We ran DFT (PBEsol) on GaSiO3 (P-31m) (+1.5% shear strain between [1-100] and [0001]) and found that its computed band gap is 3.74 eV.